First-principles data

Ti4CuBi2 [I4/mcm], (101) surface, t_film = 10.9 Å by MACE-MPA-0 (machine-learned potential) => surface energy 1.3 J/m²
Ni3GaTe2 [P6_3/mmc], atomically thin sheet, 1-layer slab by LDA => density of states within about 0.2 eV of the Fermi level 0.622 states/eV per atom